Simulation summary

Compound; Symmetry; System; Theory; Remark; ΔE_sub [eV]
hexagonal Pt3Zr5; P63/mcm; Nb_Zr defect (8-fold site), 1 in 20; DFT (PBEsol); -; 0.2
trigonal Cr2MnO8Sr; P-3; Mo_Cr defect, 1 in 6; r2SCAN-L; "not the ground state; doubtful: it includes the strain energy of another functional's geometry"; -1.2
Ca2MgAl3; R-3m; Sn substituting for Al, 1 in 24; DFT (PBEsol); -; -0.6
Nb2Pt3; C2/m; Ag substituting for Pt (next to 8 Nb and 4 Pt), 1 in 21; r2SCAN+rVV10; doubtful: it includes the strain energy of another functional's geometry; 1.9
tetragonal Ba3Rh4Sn4; I-42m; Al_Sn defect, 1 in 12; vdW-DF3-opt2; doubtful: it includes the strain energy of another functional's geometry; 0.3
hexagonal PSn3Zr5; P63/mcm; As_P defect, 1 in 4; PET-MAD-S 1.6 (machine-learned potential); -; 0.7
hexagonal TiTe2 (titanium ditelluride); P63mc; Bi_Te defect (site 1 of 2), 1 in 16; r2SCAN+D3(BJ)-ATM; -; 1.4
Ni2In2Bi; P3m1; Pb substituting for Bi, 1 in 6; HSE06 hybrid DFT; doubtful: it includes the strain energy of another functional's geometry; -0.1
Bi3S4; R-3m; P substituting for S (3-fold site), 1 in 16; HSE06+D3(BJ); -; 0.6
SnGe3Si10; R3m; Sb substituting for Ge (site 2 of 3), 1 in 9; BLYP; doubtful: it includes the strain energy of another functional's geometry; 1.2
tetragonal Te4Ti5; I4/m; Cr_Ti defect (12-fold site), 1 in 15; r2SCAN meta-GGA; -; 1.3
monoclinic Al3As5B2; Cm; Ge_As defect (next to 2 Al and 2 B), 1 in 25; HSE06 hybrid DFT; doubtful: it includes the strain energy of another functional's geometry; 1.6
Ba2AgZn3Sb4; C222; Ge substituting for Sb (site 1 of 3), 1 in 12; r2SCAN meta-GGA; -; 0.2
MgAl2Se4; I-4; I substituting for Se, 1 in 20; DFT (PBEsol); -; 2.1
skutterudite rhodium triarsenide; -; Co_Rh defect, 1 in 8; MACE-MPA-0 (machine-learned potential); -; 0.7
orthorhombic B2CY; Pbam; S_B defect (next to 1 B and 2 C), 1 in 16; BEEF-vdW; doubtful: it includes the strain energy of another functional's geometry; 2.7
monoclinic Ca2Ge2Pt; C2/m; Sn_Ge defect (4-fold site), 1 in 12; HSE06 hybrid DFT; -; 0.0
hexagonal CoSiTi; P-62m; Hf_Ti defect, 1 in 9; PET-OMAD-S (machine-learned potential); -; 0.1
trigonal CoGa3Ge2Sc3; P31m; Cu_Ge defect, 1 in 6; DFT (PBEsol); -; 0.6
K2ScBiTe4; P2/m; As substituting for Te (next to 2 Bi, 3 K and 1 Sc), 1 in 16; PET-MAD-S 1.6 (machine-learned potential); -; 1.0
monoclinic Ag2Au2Mg3; C2/m; Zn_Mg defect (next to 2 Ag, 6 Au and 6 Mg), 1 in 12; DFT-LDA; doubtful: it includes the strain energy of another functional's geometry; 0.6
Cd3HgZnS5; P1; Cu substituting for Cd (site 1 of 3), 1 in 9; r2SCAN meta-GGA; -; 1.6
orthorhombic NiSi (nickel monosilicide); Pmmn; Al_Ni defect, 1 in 16; rev-vdW-DF2; doubtful: it includes the strain energy of another functional's geometry; 2.3
HfZrAsP; P-6m2; Se substituting for P, 1 in 8; DFT (PBEsol); -; 0.8
hexagonal CaGa6Pt4; P-6m2; Hg_Ga defect (5-fold site), 1 in 18; HSE06 hybrid DFT; -; 1.3
tetragonal AuIrTi4; P4/mmm; Cu_Ir defect, 1 in 4; vdW-DF-C09; doubtful: it includes the strain energy of another functional's geometry; 1.8
Hf2PdAu3; P4mm; Zr substituting for Hf (next to 9 Au and 1 Pd), 1 in 8; vdW-DF2; doubtful: it includes the strain energy of another functional's geometry; -0.1
triclinic CaGe2O5; P-1; Ba_Ca defect, 1 in 4; PET-OMAD-S (machine-learned potential); -; 1.2
orthorhombic NaCN4H3O; Pmma; P_C defect, 1 in 4; rev-vdW-DF2; -; 2.0
tetragonal LaPd9Y2; P4/mmm; Cu_Pd defect (site 2 of 4), 1 in 18; r2SCAN+rVV10; -; 0.6
B2 InPd; -; Pt_Pd defect, 1 in 16; PET-OMat-S (machine-learned potential); -; 0.1
2H-tungsten disulfide; -; Ru_W defect, 1 in 8; MACE-MPA-0+D3(BJ) (machine-learned potential); -; 1.6